Calculated properties

Ba6Mo3O14 (P3) | r2SCAN+U | largest spin magnetic moment in an atom-centered sphere 1.10 μB
calcium lanthanum molybdenum oxide CaLaMo₂O₆ (Pm, #6) | r2SCAN+U | largest spin magnetic moment in an atom-centered sphere 1.65 μB | energy difference E_non-AM − EAM between the most stable non-altermagnetic and altermagnetic orders -3.6 meV per magnetic atom
Mg4CoZn (I4/mcm) | r²SCAN | largest spin magnetic moment in an atom-centered sphere 1.43 μB
manganese nickel phosphide MnNiP (P6̄2m, #189) | r²SCAN | largest spin magnetic moment in an atom-centered sphere 3.24 μB
LaY₂In intermetallic (P4/mmm, #123) | r²SCAN | largest spin magnetic moment in an atom-centered sphere 0.33 μB
LaY₇Sc₂ intermetallic (Immm, #71) | r²SCAN | largest spin magnetic moment in an atom-centered sphere 0.36 μB
thallium cerium tin telluride Tl₂CeSnTe₄ (P2/m, #10) | r2SCAN+rVV10 | largest spin magnetic moment in an atom-centered sphere 0.83 μB
lead vanadium chloride PbV₂Cl₆ (P3̄1m, #162) | r2SCAN+U+rVV10 | largest spin magnetic moment in an atom-centered sphere 2.47 μB
VRhPd intermetallic (Cmcm, #63) | r²SCAN | largest spin magnetic moment in an atom-centered sphere 0.82 μB
silver chromium zirconium sulfide AgCrZrS₄ (Cm, #8) | r²SCAN | largest spin magnetic moment in an atom-centered sphere 2.76 μB
potassium scandium uranium telluride K₂Sc₂UTe₆ (C2/m, #12) | r2SCAN+rVV10 | largest spin magnetic moment in an atom-centered sphere 2.15 μB
Ta₂Cr₃Mn intermetallic (R3̄m, #166) | r²SCAN | largest spin magnetic moment in an atom-centered sphere 2.32 μB